1. zircon (ZrSiO4), N incorporated on the O sublattice, charge +2, spin 1/2, about C1 symmetry, nucleus: Zr with 8 O at 2.04 to 2.53 Å, 3.43 Å from the atom with the most spin: DD-PBE0 on HSE06 geometries (remark: a lower, rearranged state exists; the isotropic part is numerically unsure by about 3 MHz; the isotropic part lacks core polarization) isotropic hyperfine parameter a for zirconium-91 -3.51 MHz
2. monoclinic ZrO2, Ga incorporated on the Zr sublattice adjacent to F in an interstitial position, charge -1, spin 1/2, about C1 symmetry, nucleus: Zr with 7 O at 2.09 to 2.29 Å and 1 F at 2.15 Å, 2.22 Å from the atom with the most spin: DD-PBE0 on HSE06 geometries (remark: this charge is never the stable one; the isotropic part is numerically unsure by about 3 MHz; the isotropic part lacks core polarization) isotropic hyperfine parameter a for zirconium-91 12.0 MHz